Calculated properties

With r²SCAN, we obtain for monoclinic LiFe2Rh2P12 [No. 12] a volume per atom of 14.4 Å³ per atom.
With r²SCAN, we obtain for Mg3Al2Si6O18 [Cccm] (remark: without LO-TO splitting) a highest-frequency Γ mode without LO–TO splitting of 1187 cm-1.
Calculations on YSF [P-62m] with r²SCAN yield a calculated density of 4.72 g/cm^3 and a cohesive energy Ec of 5.96 eV/atom. Experiment gives YSF (hexagonal β, P63/mmc) a density of 3.97 g/cm³ (X-ray density).
With r²SCAN, we obtain for tetragonal BiAsO4 [No. 88] a shear modulus of 43 GPa and a tensile modulus of 117 GPa.
With DD-RSH-CAM with spin-orbit coupling, we obtain for hexagonal NaI [No. 194] a computed lowest direct band-to-band transition energy minus band gap in DD-RSH-CAM of 0.00 eV.
Calculations on orthorhombic KH2PO4 [No. 43] with r2SCAN+rVV10, at 0 K, by one route yield a spontaneous electric polarisation (Ps) of 6.3 μC cm⁻². Experiment gives it a spontaneous polarisation of 5 μC/cm² (orthorhombic, single crystal, 100 K).
With GGA-PBE, we obtain for trigonal Ti5B4N3 [No. 164] an enthalpy of formation of -1.36 eV/atom.
With anisotropic Eliashberg theory in PBEsol, we obtain for trigonal Zr3NbGa2 [No. 164] a superconducting critical temperature Tc (anisotropic Migdal–Eliashberg) of 4.9 K.
With r²SCAN, we obtain for 1T-TaS2 [P-3m1] an energy width of the hyperbolic regime of 0.31 eV, a chroma C* of 23, a color coordinate L* of 71, a CIE a* of -3, a CIELAB yellow-blue coordinate b* of 22 and a smallest principal plasma frequency ħω_p of 2.08 eV.
With r2SCAN+rVV10, we obtain for Ac4Bi3Po [Pm-3m] a volume per atom of 40.2 Å³ per atom.
Calculations on tetragonal Sr9In5 [No. 123] (wavelength: 555, thickness: 10) with GGA-PBEsol yield a CIELAB yellow-blue coordinate b* of 6, a chroma C* of 6, a solar absorptivity of a planar surface of 36 %, a visible light transmission (VLT) at 10 nm film thickness of 48 %, an energy width of the hyperbolic regime of 0.00 eV and a difference in %R between polarizations (λ = 555 nm) of 11 points.
Calculations on pseudowollastonite-type BaGeO3 (gap: G0W0) with the Bethe-Salpeter equation (on r2SCAN's bands) yield a lowest singlet exciton binding energy from the Bethe–Salpeter equation of 0.860 eV, an energy of the first bright exciton relative to the lowest singlet exciton of 212 meV, an E(first non-dark singlet) − E(S1) of 0.000 meV, a total oscillator strength of the first bright excitonic transition of 0.92 per nm³, an oscillator strength of the first bright exciton along its strongest polarization direction of 2.8 per nm³ and a ΔEST of 228.5 meV.
Calculations on rhombohedral Re3SnAs6 [No. 166] with r2SCAN+rVV10 (remark: without LO-TO splitting) yield a highest-frequency Γ mode without LO–TO splitting of 273 cm-1.
With r2SCAN+rVV10, we obtain for rhombohedral GeSb2Te4 a calculated density of 6.33 g/cm^3, a decomposition energy (negative if stable) of 2 meV atom⁻¹ and a cohesive energy Ec of 2.91 eV/atom. Measurements on it find a density of 6.467 g/cm³ (stable, layered, calculated from lattice parameters).
With r2SCAN+rVV10, for the best-conducting or the mean polarisation, we obtain for orthorhombic CaPtN [No. 47] (remark: above a zero of ε1 at 3.63 eV that is too damped to count) a lowest plasmon energy for the most conductive or the average polarisation of 14.67 eV.
Calculations on monoclinic AsPO4 [No. 4] with r²SCAN yield an ε∞ (r2SCAN) of 3.18.